r2SCAN on r2SCAN+rVV10 geometries gives 2H-MoS2 (P63/mmc) with Te on 2.08% of the S sites (7.7×10²⁰ cm⁻³) (bulk layered crystal, periodic array of neutral dopants, at the undoped r2SCAN+rVV10 lattice, no spin-orbit coupling) (remark: not checked against measurements) a dopant scattering potential for electrons (rms matrix element times cell volume, between states 1.32 Å⁻¹ apart and 0.00 eV from the band edge) of 53 eV Å³.

r2SCAN ΔSCF on r2SCAN+rVV10 geometries gives an N atom (bonded to 2 C and Hf; N-C 1.45 Å, N-Hf 2.04 Å) of intact adsorbed Hf(NEtMe)4 on adsorbate-free Cu(111) (coverage 0.67 per nm²) (remark: its lab check passed, but had no case like this) a core-level N 1s binding energy (from the Fermi level, calibrated to one measured line) of 397.85 eV.